Computed values

- amorphous InGaZnO₄ with a low mass density of 4.75 g cm⁻³, O atom (bonded to 2 In and 1 Ga; 3.20 Å from the defect) at an O vacancy holding one H (charge +1; as H on metal; the missing O was bonded to 3 In; nearest metals In at 2.0 Å, In at 2.2 Å, In at 2.3 Å, Ga at 3.2 Å and Zn at 3.6 Å): DFT (r2SCAN) (remark: such values missed their lab check; a learned potential made the glass) ¹⁷O C_Q 4.63 MHz, electric-field-gradient (EFG) asymmetry η 0.66